DFT results

## C6H6BrN [P21/m]
r²SCAN+D3(BJ) results
lowest zone-center optical phonon frequency (negative if imaginary): 24.30 cm⁻¹

## Fr₃CuAg₂Bi₂ intermetallic [No. 12], C2/m-ordered, unlike-pair fraction 33%
PBEsol results
formation enthalpy: -0.13 eV per atom